## W3IrO8 (Immm)
vdW-DF-cx results
remark: doubtful: it includes the strain energy of another functional's geometry
mixing energy relative to IrO2 and WO2 in the P42/mnm structure: 22.10 meV/atom

## WIr3O8 (Immm)
SCAN results
remark: doubtful: it includes the strain energy of another functional's geometry
mixing energy relative to IrO2 and WO2 in the P42/mnm structure: -24.34 meV/atom

## WIrO4 (I41md)
DFT-PBEsol results
remark: doubtful: the cell and its end members may not have kept one structure
mixing energy relative to IrO2 and WO2 in the P42/mnm structure: 31.83 meV/atom